Simulation summary

According to HSE06, TlAuCl4 (thallium tetrachloroaurate) in C2/c has a theoretical least direct gap of 2.46 eV, a theoretical band gap with spin-orbit coupling of 2.50 eV and a theoretical least direct gap with spin-orbit coupling of 2.50 eV. At the HSE06 level, Na3Ce2InS6 in C2/m shows a theoretical least direct gap of 2.49 eV. According to HSE06, Sr2HgAsP in Cmc21 has a theoretical least direct gap of 0.84 eV, a theoretical band gap with spin-orbit coupling of 0.83 eV and a theoretical least direct gap with spin-orbit coupling of 0.83 eV. At the HSE06 level, cesium silver iodide (CsAgI2) in I4/mcm shows a theoretical least direct gap of 3.76 eV, a theoretical band gap with spin-orbit coupling of 3.44 eV and a theoretical least direct gap with spin-orbit coupling of 3.44 eV. At the HSE06 level, barium lead titanium oxide (BaPb2Ti2O7) in R32 shows a theoretical least direct gap of 4.82 eV, a theoretical band gap with spin-orbit coupling of 4.11 eV and a theoretical least direct gap with spin-orbit coupling of 4.44 eV. According to HSE06, Co2FeS4 in P4122 has a theoretical least direct gap of 0.77 eV. At the HSE06 level, AsPoBr in P3m1 shows a theoretical least direct gap of 0.50 eV, a theoretical band gap with spin-orbit coupling of 0.11 eV and a theoretical least direct gap with spin-orbit coupling of 0.13 eV. According to HSE06, Na5Gd4Si4O16F in I-4 has a theoretical least direct gap of 6.55 eV. At the r²SCAN+U level, chromium protactinium fluoride (CrPaF6) in I4/mmm shows a theoretical least direct gap of 1.21 eV and a theoretical band gap with spin-orbit coupling of 1.07 eV. At the HSE06 level, C12H6Br4 in C2/c shows a theoretical least direct gap of 3.98 eV and a theoretical band gap with spin-orbit coupling of 3.98 eV. At the HSE06 level, Rb2OsBr2Cl4 in Fmmm shows a theoretical least direct gap of 1.50 eV. According to HSE06, Rb2Co(SO4)2·6H2O in P21/c has a theoretical least direct gap of 5.13 eV. According to r²SCAN+rVV10, lithium indium tin chloride (LiInSnCl6) in P-31c has a theoretical least direct gap of 2.81 eV and a theoretical band gap with spin-orbit coupling of 2.67 eV. According to r²SCAN+rVV10, strontium erbium indium bromide (SrErInBr6) in P-31c (remark: 4f levels left out) has a theoretical least direct gap of 3.51 eV. According to HSE06, indium vanadium oxide (InV3O8) in P1 has a theoretical least direct gap of 2.41 eV. According to HSE06, rubidium actinium uranium selenide (Rb3Ac2USe6) in C2/m has a theoretical least direct gap of 1.47 eV. At the r²SCAN+U level, K2Mn(SeO4)2·2H2O in P-1 shows a theoretical least direct gap of 3.10 eV. At the HSE06 level, BeBr2 in Ibam shows a theoretical least direct gap of 6.66 eV and a theoretical band gap with spin-orbit coupling of 6.53 eV. According to HSE06, ScPSe2S2 in P-1 has a theoretical least direct gap of 2.22 eV and a theoretical band gap with spin-orbit coupling of 2.07 eV. At the HSE06 level, lutetium yttrium oxide (Lu5Y3O12) in I212121 shows a theoretical least direct gap of 5.54 eV, a theoretical band gap with spin-orbit coupling of 5.51 eV and a theoretical least direct gap with spin-orbit coupling of 5.51 eV. According to HSE06, KCe2Ag3S6 in C2/m has a theoretical least direct gap of 1.47 eV, a theoretical band gap with spin-orbit coupling of 1.22 eV and a theoretical least direct gap with spin-orbit coupling of 1.36 eV. At the HSE06 level, lithium rhodium titanium oxide (LiRhTiO4) in Imma shows a theoretical least direct gap of 2.76 eV and a theoretical band gap with spin-orbit coupling of 2.76 eV. At the HSE06 level, CsMn2Br6 in C2/m shows a theoretical least direct gap of 0.58 eV. According to HSE06, C12H10BiI3N2 in P-1 has a theoretical least direct gap of 2.74 eV, a theoretical band gap with spin-orbit coupling of 2.48 eV and a theoretical least direct gap with spin-orbit coupling of 2.48 eV.